Computed values

crystal & space group & case & method & DOS within ~0.4 eV of EF [states/eV per atom] \\
\hline
Ba5Pt2In & Fmmm & Ge at the In position, on 1 of 4 sublattice sites & r²SCAN+SOC & 0.693 \\
Bi4S2SeTe3 & Imm2 & - & SOGGA & 0.458 \\